{"formula": "cubic Ni₃CoIr₄Zr₄Hf₄", "sg": "#215", "xc": "r2SCAN", "net magnetization [μ_B/atom]": 0.13}
{"formula": "hexagonal Ti₆ZrSb₆", "sg": "#191", "xc": "r2SCAN", "ΔE_f [eV/atom]": -0.64}
{"formula": "tetragonal Rh₅Ru₄(1 0 0)", "sg": "#139", "case": "8.0 Å film", "xc": "PET-OMAD-S (machine-learned potential)", "surface energy per unit area [J/m2]": 2.78}
{"formula": "FrTl2In", "sg": "P21/m", "xc": "r2SCAN", "DOS near E_F (about ±0.4 eV) [states/eV per atom]": 0.460}
{"formula": "triclinic Ru₅Cr", "sg": "#1", "xc": "r2SCAN", "V/N [Å^3/atom]": 13.2}
{"formula": "hexagonal SnNiMg₁₄", "sg": "#187", "case": "neutral B at an interstitial site (Bᵢ), 32-atom cell", "xc": "LDA", "DOS near E_F (about ±0.4 eV) [states/eV per atom]": 0.390}
{"formula": "triclinic CrAgRb₂Cl₆", "sg": "#1", "xc": "HISS", "net spin magnetic moment per cell [μB]": 9, "highest spin magnetic moment among all atomic sites [μB]": 2.915}
{"formula": "tetragonal AgRhTi₄", "sg": "#123", "xc": "r²SCAN+rVV10", "DOS near E_F (about ±0.2 eV) [states/eV per atom]": 0.542}
{"formula": "cotunnite-type manganese(II) fluoride", "sg": "#62", "xc": "PBEsol", "remark": "not the ground state", "ΔE_f [eV/atom]": -2.16, "lab value": "MnF2 (P42/mnm): formation enthalpy -803 kJ/mol, or -2.77 eV/atom (298 K)"}
{"formula": "CsAg3F6", "sg": "P1", "case": "neutral F vacancy (site 5 of 6), 30-atom cell", "xc": "r2SCAN", "calculated widest band gap in the vicinity of the Fermi level [eV]": 1.586, "calculated energy gap between occupied and unoccupied states [eV]": 0.000}
{"formula": "Na2Cu2ZrS4", "sg": "C2/m", "case": "(010) surface, 7.4 Å film", "xc": "SCAN+rVV10", "valence band maximum below the vacuum level [eV]": 5.04}
{"formula": "rhombohedral AgNa₄I₅(112̄0)", "sg": "#166", "case": "8.9 Å film", "xc": "HSE06", "calculated energy gap [eV]": 3.74}